{"formula": "PtZnAs", "sg": "F4̄3m", "xc": "DFT (r2SCAN)", "share of sunlight that a flat surface absorbs [%]": 43, "plasmonic quality −ε1/ε2 at 633 nm": 0.05, "reflectance at 633 nm [%]": 49, "transmittance of daylight through a film 10 nm thick [%]": 34}